Calculated properties

| Compound | Space group | Case | Method | Remark | Mean initial-state Si 2p binding energy shift of 2 atoms at 4.9 Å from the defect centre, relative to the pristine crystal [eV] | Initial-state shift in Si 2p core-electron binding energy (ΔCEBE) from its perfect-crystal value, for a single atom 5.0 Å from the defect center [eV] |
|---|---|---|---|---|---|---|
| diamond cubic Si | No. 227 | substitutional zinc impurity complexed with a substitutional aluminum impurity, charge state -1 | r2SCAN | such values missed their lab check; one k-point can split like atoms by about 0.3 eV; the frozen core may make Si's shifts 10 to 20% too large | -0.12 | -0.16 |